First-principles data

Ga3AlP4 (I212121), neutral P vacancy (next to 4 Ga), 32-atom cell by DFT (r2SCAN) → largest local spin magnetic moment μ_spin 0.075 μB
cesium plutonyl chloride (C2/m, No. 12) by PBEsol+SOC → largest local spin magnetic moment μ_spin 1.862 μB, maximum magnitude of the site-projected orbital moment 1.800 μB
(010)-oriented Li₃SbNi₂O₆ surface (C2/m, No. 12), 8.9 Å film by r2SCAN+rVV10 → largest local spin magnetic moment μ_spin 1.657 μB
MgVO₃ (Cmcm, No. 63) by LDA+U → largest local spin magnetic moment μ_spin 1.025 μB